First-principles data

[r2SCAN+rVV10] I4_1/a CaZnF4(001) deposited on Fm-3m KBr(100): W_sep = 0.328 J m-2, smallest cross-interface atomic separation = 2.59 Å, interface dipole barrier = 1.24 eV
[r2SCAN+rVV10 with HSE06 band edges] F-43m BAs(110)/F-43m ZnSe(110) stack: valence-band edge of BAs above that of ZnSe = 0.960 eV, conduction-band edge of BAs above that of ZnSe = 0.373 eV
[r2SCAN+rVV10] Fm-3m Al(111) on F-43m GaP(111)A, fit 4 (remark: this method failed a lab check: work of separation): W_sep = 1.53 J m-2
[r2SCAN+rVV10 with HSE06 band edges] P6_3/mmc Ti2AlN(0001) on Fm-3m KCl(100), lattice match 2 (remark: this method failed a lab check: a barrier's change between two metals on one substrate): n-SBH = 1.28 eV, p-SBH = 5.32 eV
[r²SCAN] BaAs2P (C2/m): net spin moment = 0.00 μB per atom
[r2SCAN+rVV10] P4/nmm LaOF(100) deposited on C2/m Ga2O3(100): W_sep = 1.03 J m-2, smallest cross-interface atomic separation = 1.91 Å, interface dipole barrier = -1.77 eV
[r2SCAN+rVV10] Fd-3m Gd2Sn2O7(110) on Fm-3m PbSe(110): W_sep = 0.520 J m-2, smallest cross-interface atomic separation = 2.22 Å, interface dipole barrier = -0.0595 eV
[r2SCAN+rVV10 with HSE06 band edges] R-3m KDyS2(10-14)/Pm-3m BaSnO3(110) stack, lattice match 4 (remark: 4f levels left out): valence-band edge of KDyS2 above that of BaSnO3 = 2.44 eV, conduction-band edge of KDyS2 above that of BaSnO3 = 3.02 eV
[r2SCAN+rVV10 with HSE06 band edges] Cmce KO(111) on F-43m GaAs(111)B, fit 2: valence-band edge of KO above that of GaAs = -0.781 eV, conduction-band edge of KO above that of GaAs = 2.15 eV
[r2SCAN+rVV10] Ir(111)–Ti-terminated PbTiO3(100) interface (remark: this method failed a lab check: a work of adhesion's change between two substrates): W_sep = 1.62 J m-2, work of adhesion (lesser of the work of separation and twice the metal surface energy) = 1.62 J m-2, Young–Dupré contact angle = 116 deg
[r2SCAN+rVV10] Fm-3m Al(100) deposited on Fm-3m YSb(100): W_sep = 1.13 J m-2, smallest cross-interface atomic separation = 2.95 Å, contact potential difference Φ(Al) − Φ(YSb) = 0.208 eV
[r2SCAN+rVV10] Fm-3m AcH2(110) deposited on P-3m1 MgAl2C2(0001): smallest cross-interface atomic separation = 1.86 Å, interface dipole barrier = -1.15 eV